We ran r2SCAN on Sc₂InGa₂ (space group P4/mbm) and found that its mean interband ε″ (800–2500 nm) is 31. When Y₂IrSn₄ (space group Amm2) is calculated with r2SCAN, the mean interband ε″ (800–2500 nm) is 28. We ran r2SCAN on UFeGeN (space group P4/nmm) and found that its mean interband ε″ (800–2500 nm) is 28. When V₂CrNi (space group P4/mmm) is calculated with r2SCAN, the mean interband ε″ (800–2500 nm) is 41. We ran r2SCAN on NbV₆W₅ (space group Immm) and found that its mean interband ε″ (800–2500 nm) is 23. We ran r2SCAN on AgZnSb (space group Aem2) and found that its mean interband ε″ (800–2500 nm) is 9.4. We ran r2SCAN on Fe₃Ni₄Al (space group I4/mmm) and found that its mean interband ε″ (800–2500 nm) is 24. We ran r2SCAN on BaRhSn (space group P2₁/c) and found that its mean interband ε″ (800–2500 nm) is 24.